{"formula": "3C-silicon carbide", "case": "B–vacancy pair moving on the Si sublattice, q=0, unpaired electrons: 1", "xc": "DFT (r2SCAN)", "barrier to long-range migration in three dimensions [eV]": 6.92, "highest transition state energy for dopant hopping [eV]": 5.88}
{"formula": "Ba4Zr3TiO12", "sg": "I4mm", "case": "Ba migration by the vacancy mechanism, charge: 2, path: the easiest", "xc": "HSE06 on a learned potential's paths", "migration energy barrier [eV]": 3.67}
{"formula": "CdZn₃Se₄", "sg": "P4̄3m", "case": "Zn diffusion via vacancies, ion charge: 2, path: the easiest", "xc": "HSE06 on a learned potential's paths", "migration energy barrier [eV]": 1.29}
{"formula": "bixbyite indium oxide", "case": "interstitial N (Nᵢ) diffusion, q=+3", "xc": "CCSD(T) embedded in RPA+", "remark": "this method missed its lab check", "E_mig for diffusion in three dimensions [eV]": 0.99}
{"formula": "diamond-cubic silicon", "case": "interstitial Na (Naᵢ) diffusion, q=+1", "xc": "DFT (r2SCAN)", "barrier to long-range migration in three dimensions [eV]": 1.20}
{"formula": "Zn3BeS4", "sg": "I-42m", "case": "S migration by the vacancy mechanism, charge: -2, path: the easiest", "xc": "HSE06 on a learned potential's paths", "migration energy barrier [eV]": 1.68}
{"formula": "ZnO", "case": "V migration by the interstitial mechanism, wurtzite, charge +2, unpaired electrons: 3", "xc": "hybrid DFT (HSE06)", "remark": "In r2SCAN a form with the displaced host atom further from the guest, or the host further rearranged, lies up to 0.2 eV below the lowest compact form; At the lowest form or the saddle a carrier is only weakly bound, and spreads over much of the supercell; In earlier runs, with structures that HSE06 relaxed itself, its barrier was 1.11 eV, so r2SCAN's may not suit this or the later methods; this method missed its lab check", "E_mig (within the (0 0 1) plane) [eV]": 0.86}
{"formula": "MgZn₂TeO₆", "sg": "C2/c", "case": "Mg diffusion via vacancies, ion charge: 2, path: the easiest", "xc": "r2SCAN on a learned potential's paths", "migration energy barrier [eV]": 1.76}
{"formula": "zircon-type ZrSiO₄", "case": "interstitial Ni (Niᵢ) diffusion, q=0", "xc": "hybrid DFT (HSE06)", "remark": "this method missed its lab check", "energy barrier to migration along [0 0 1] [eV]": 0.03}
{"formula": "GaAs", "case": "Zr migration by the vacancy mechanism, zinc-blende, on Ga's site, paired with a vacancy of Ga, charge -2", "xc": "RPA+ on HSE06's orbitals", "remark": "this method missed its lab check", "E_mig for diffusion in three dimensions [eV]": 2.13}
{"formula": "wurtzite gallium nitride", "case": "interstitial Al (Alᵢ) diffusion, q=+3", "xc": "RPA+ on HSE06's orbitals", "remark": "this method missed its lab check", "E_mig (within the (0 0 1) plane) [eV]": 1.32}
{"formula": "bulk 2H-molybdenum disulfide", "case": "interstitial O (Oᵢ) diffusion, q=0", "xc": "hybrid DFT (HSE06)", "remark": "this method missed its lab check", "E_mig (within the (0 0 1) plane) [eV]": 1.86}